DFT results

MACE-MPA-0 (machine-learned potential) predicts that Sr₂CuO₂Br [R3̄m] has a formation energy of -2.21 eV/atom.
GFN1-xTB (tight binding) predicts that SnGe3Si8 [P3m1] (+2.4% biaxial strain in the (0001) plane) has an energy relative to the unstrained cell of 12.53 meV/atom and a mean in-plane stress, positive in tension of 3.406 GPa.
PBEsol predicts that Cd₆ZnSTe₆ [Cm] has a shortest distance from Cd to its first shell of neighbours of 2.534 Å and a longest distance from Cd to its first shell of neighbours of 2.822 Å.
PBE+D3(BJ) gives ordered W₀.₇₅Mo₀.₂₅S₂ [Imm2] a longest distance from Mo to its first shell of neighbours of 2.406 Å.
PBEsol predicts that Fe₇Co [P6̄m2] (4 GPa) has a density of states within about 0.2 eV of the Fermi level of 1.249 states/eV per atom.
PBE predicts that ordered In₀.₈Al₀.₂Sb [Imm2] has a density of 5.178 g/cm³, a mean distance to the nearest neighbour of 2.801 Å, a lattice constant a of 4.635 Å, a lattice constant b of 23.16 Å, a lattice constant c of 6.544 Å and a mean distance from the In site to its 4 nearest neighbours of 2.865 Å.
PET-MAD-S 1.6 (machine-learned potential) predicts that ordered In₁.₅Ga₁.₅N₂As [P3m1] (under uniaxial strain of +2.25% in the [0001] direction) has a volume of 17.0 Å³/atom.
r²SCAN gives SiSn [Cm] a density of states within about 0.2 eV of the Fermi level of 0.030 states/eV per atom.